DFT results

Within DFT-r2SCAN, Cs1 Na5 O3 (Cmc21, #36) is found to have a formation enthalpy of -1.24 eV atom⁻¹.
Pd1 Si39 (I-4, #82) was studied in DFT-r2SCAN, where its magnetic moment per atom equals 0.00 Bohr magnetons per atom.
sodium-doped SnS with a dopant concentration of 10^18.3 cm⁻³, grown at 350 °C and anion share 1 was studied in HSE (33% exact exchange) defect energies in mass action (remark: in holes, at the solubility limit), where its log₁₀ of the upper limit on doping in cm⁻³ equals 19.25.
Within r²SCAN, sodium-doped SnSe with a dopant concentration of 10^18.3 cm⁻³, grown at 300 °C and anion share 1 is found to have a log10 of the hole concentration in cm⁻³ of 19.37, an acceptor depth of 0.00104 eV and a chemical potential excess over saturation of -0.275 eV.
orthorhombic NiGe was studied in DFT-PBEsol, where its calculated band gap equals 0.00 eV.
Within r²SCAN+rVV10, the (010) surface of Zn2HfTiN4 (Pm) is found to have an ionisation energy I at the semilocal level of 4.36 eV and a semi-local DFT electron affinity (EA) of 2.59 eV.
Within DFT-r2SCAN, ordered Rb0.5Li0.5YO2 (R3m, #160) is found to have a mean atomic volume of 15.2 Å³ per atom.
Within DFT-r2SCAN, C2 N10 Na2 Th5 (P-3m1, #164) is found to have a ρ of 7.44 g/cm³, an energy relative to the most stable decomposition products of -41 meV atom⁻¹ and a cohesive energy (E_coh) of 6.36 eV atom⁻¹.
Within DFT-PBE, the Ca1 Lu3 N2 O2 (001) surface (P4/mmm, #123) is found to have an E_surf of 0.93 J/m2.
the Cd2 Cl6 Hg1 (0001) surface (R-3m, #166) was studied in r²SCAN+rVV10, where its E_surf equals 0.10 J/m2.
Within DFT-r2SCAN, F7 Sn1 Y1 (P21/c, #14) is found to have a ρ of 4.32 g/cm³, an energy relative to the most stable decomposition products of -67 meV atom⁻¹ and a cohesive energy (E_coh) of 5.02 eV atom⁻¹.
Within r²SCAN (on a learned potential's structures, which DFT didn't relax again where its forces were small, with any size correction from that potential's own relaxations), cubic Na2S (ion: Na, by: vacancy, directions: 1) is found to have a Na vacancy migration barrier of 0.32 eV.
Within PBEsol, BN: monolayer hexagonal BN with 3 C and 1 O added, and 3 B removed, structure 3619e6 is found to have an energy relative to the starting structure of -2.93 eV.
The (100) surface of Cs2Cu4O3 (C2/m) was studied in r²SCAN+rVV10, where its IP equals 2.30 eV.
Within DFT-r2SCAN, H2 Mg7 O8 (P-3m1, #164) is found to have a clamped-ion permittivity ε∞ computed with the r2SCAN functional of 2.89.
The (100) surface of Pb2HfO6 (Pbcn) was studied in r²SCAN+rVV10, where its ionisation energy I at the semilocal level equals 8.38 eV and its semi-local DFT electron affinity (EA) equals 6.98 eV.
Within DFT-r2SCAN, MgO: MgO with 2 B and 1 N added, and 1 Mg and 1 O removed, in charge state +1, structure 2a91cc is found to have an energy relative to the starting structure of -6.00 eV.
Ba2YNbO5(O2) (Cm) was studied in DFT-r2SCAN, where its magnetic moment per atom equals 0.00 Bohr magnetons per atom.
HfO2: monoclinic HfO2 with 1 Ti and 2 H added, and 1 Hf removed, structure ff66be was studied in PBEsol, where its energy relative to the starting structure equals -1.36 eV.
Within DFT-r2SCAN, Ac2 Gd1 La1 O6 (C2/m, #12) is found to have a mean atomic volume of 16.9 Å³ per atom.
Co2 In1 Ta1 (Fm-3m, #225) was studied in DFT-r2SCAN, where its largest local moment equals 1.20 μB, its saturation magnetisation μ_0M_s equals 0.41 T, its magnitude of the spin polarisation P at the Fermi energy equals 99 % and its FM stabilisation energy against the most favourable competing order equals 105.9 meV per magnetic atom.
Within DFT-r2SCAN, B5 Ga1 V3 (P-3m1, #164) is found to have a ρ of 5.61 g/cm³, an energy relative to the most stable decomposition products of 42 meV atom⁻¹, a cohesive energy (E_coh) of 6.00 eV atom⁻¹ and a total DOS at the Fermi energy of 0.41 per eV per atom.
Within DFT-r2SCAN, Br3 K2 Na5 O2 (I4/mmm, #139) is found to have a STH binding energy of 0.68 eV and a depth of the in-gap state of the self-trapped hole of 1.53 eV.
Within RPBE, the Ga1 La1 Ru1 (001) surface (P4/nmm, #129) is found to have a ΔE_N (RPBE) of -0.05 eV.